formula, method, remark, distance to the nearest Ta atom (at the easiest hop's saddle) [Å], height above the clean surface's outermost atom (at the easiest hop's saddle) [Å], Bader charge (at the easiest hop's saddle) [e], magnitude of its Hirshfeld spin moment (at the easiest hop's saddle) [μB]
isolated W adatom on Ta(110) with 25% Ni in the top layer, PBEsol, the added element's arrangement is assumed, 2.38, 1.81, -0.42, 0.00